First-principles data

[r2SCAN with spin–orbit coupling] triclinic CdH10C8O12 (P-1): valence-band spin splitting Δ_v = 0.00 meV, VB spin-splitting coefficient α = 0.00 eV Å, conduction-electron spin splitting = 0.00 meV, conduction-band spin-splitting coefficient α = 0.00 eV Å
[r2SCAN+rVV10] triclinic C12H26N2O10 (P-1): effective mass of holes at an angle of 18° to [011] = 26 m₀